Computed values

When interstitial oxygen near the 4H-SiC(1-100)/SiO₂ interface (depth of 0.1 Å in amorphous SiO₂ from interface 2, 3 Si neighbor(s) in charge state +2, 2 Si neighbor(s) in charge state -2) is calculated with TASK (remark: one site in one model; its rebonding leaves an atom further out short of a bond; its depth differs with its charge; the same calculation in HSE06 missed its lab check), the U_eff = E(q+1) + E(q−1) − 2E(q) at q = -1 is -0.17 eV.
We ran HSE06 on interstitial H in the GeO₂/Ge(001) interface region (depth of 5.0 Å in amorphous GeO₂ from interface 1, 1 O neighbor(s) in charge state +1, 1 O neighbor(s) in charge state -1) (remark: one site in one model; includes a wider rearrangement of the stack; the H stays a proton, with its electrons on the stack's own atoms; not converged with the cell's size; its depth differs with its charge; this method missed its lab check) and found that its U_eff = E(q+1) + E(q−1) − 2E(q) at q = 0 is -0.01 eV.
When an O vacancy near the interface of amorphous SiO2 on monolayer MoS2 (4.1 Å into the amorphous SiO2 from interface 1, at a site bonded to 2 Si) is calculated with TASK (remark: one site in one model; includes a wider rearrangement of the stack; the same calculation in HSE06 missed its lab check), the U_eff = E(q+1) + E(q−1) − 2E(q) at q = +1 is -2.30 eV.
We ran HISS on a near-interface Ga vacancy, Al₂SiO₅ on (0001) GaN (6.1 Å deep in GaN from interface 1, the Ga-polar (0001) face of GaN in contact with Al₂SiO₅, 4-fold N coordinated) (remark: one site in one model; the defect moves or rebonds away from this site; a broken-symmetry spin state; the same calculation in HSE06 missed its lab check) and found that its U_eff = E(q+1) + E(q−1) − 2E(q) at q = +1 is 0.49 eV.
We ran r2SCAN on substitutional N on an O site near the amorphous SiO₂/amorphous InGaZnO₄ interface (mixed Ga/In/Zn coordination (1/1/1), 2.5 Å inside a-InGaZnO₄ from interface 1) (remark: one site in one model; a nearby site is lower; a lower state of another sort isn't counted; includes a wider rearrangement of the stack; not converged with the cell's size; an unsure charge correction; its depth differs with its charge; the same calculation in HSE06 missed its lab check) and found that its U_eff = E(q+1) + E(q−1) − 2E(q) at q = +4 is -0.09 eV.
We ran r2SCAN on N on O's site near the interface of amorphous HfO2 on amorphous InGaZn4O7 (0.7 Å into the amorphous HfO2 from interface 2, at a site bonded to 3 Hf) (remark: one site in one model; includes a wider rearrangement of the stack; not converged with the cell's size; the same calculation in HSE06 missed its lab check) and found that its U_eff = E(q+1) + E(q−1) − 2E(q) at q = +1 is 0.44 eV.
We ran HSE06 (relaxed in HSE06) on interstitial O in amorphous Ga-Zn oxide (Ga:Zn = 2:1) (at a site where it rests at charge 0 as a peroxide ion, with O bonded to Ga at 1.95 Å, Zn at 2.03 Å, Ga at 2.03 Å, and O bonded to Ga at 1.99 Å, Zn at 2.22 Å) (remark: a learned potential made the glass; not checked against measurements, and a related check on crystals missed; one site in one model; includes a lasting rearrangement of the glass; a lower form of another sort isn't counted) and found that its U_eff is -1.25 eV.
We ran HISS on a near-interface arsenic vacancy at the Al₂O₃/In₀.₅Ga₀.₅As(001) interface with cation termination (2.0 Å into the In₀.₅Ga₀.₅As from interface 1, the upper cation-terminated (001) face of In₀.₅Ga₀.₅As against Al₂O₃, site bonded to 2 Ga + 2 In) (remark: one site in one model; includes a wider rearrangement of the stack; the same calculation in HSE06 missed its lab check) and found that its U_eff = E(q+1) + E(q−1) − 2E(q) at q = +2 is -1.33 eV, its U_eff = E(q+1) + E(q−1) − 2E(q) at q = +1 is 1.89 eV, its U_eff = E(q+1) + E(q−1) − 2E(q) at q = 0 is -0.17 eV and its U_eff = E(q+1) + E(q−1) − 2E(q) at q = -1 is 1.51 eV.
When interstitial Si near the interface of SiO2 on Si(001) (model 3) (depth 2.3 Å in amorphous SiO₂ measured from interface 1, bonds to 2 O and 2 Si in the +2 charge state and to 3 Si in the -2 state) is calculated with HSE06 (remark: one site in one model; includes a wider rearrangement of the stack; the defect moves or rebonds away from this site; not converged with the cell's size; its depth differs with its charge; this method missed its lab check), the U_eff = E(q+1) + E(q−1) − 2E(q) at q = +1 is -1.75 eV, the U_eff = E(q+1) + E(q−1) − 2E(q) at q = 0 is 4.34 eV and the U_eff = E(q+1) + E(q−1) − 2E(q) at q = -1 is -0.46 eV.
We ran HISS on an Al vacancy near the interface of Si₃N₄ on the polar faces of Al₀.₂₅Ga₀.₇₅N (5.8 Å from interface 1 toward the Al₀.₂₅Ga₀.₇₅N bulk, metal-polar (0001) Al₀.₂₅Ga₀.₇₅N/Si₃N₄ boundary, bonds to 4 N) (remark: one site in one model; the same calculation in HSE06 missed its lab check) and found that its U_eff = E(q+1) + E(q−1) − 2E(q) at q = -1 is 0.30 eV.